Calculated properties

HSE06 on r2SCAN geometries predicts that an O atom (bonded to 2 Ga and 1 Zn; 3.51 Å from the defect) at an O vacancy (charge 0; the missing O was bonded to 1 Ga and 3 Zn; nearest metals Zn at 1.5 Å, Ga at 1.7 Å, Zn at 2.2 Å, Zn at 2.2 Å and Zn at 3.3 Å) in amorphous Ga-Zn oxide (Ga:Zn = 1:2) (remark: such values missed their lab check; a learned potential made the glass) has an oxygen-17 quadrupolar coupling C_Q of 5.71 MHz.